With r2SCAN, we obtain for the (131) facet of Ti3Hf3C5O (Cm) a surface energy of 1.71 J/m2.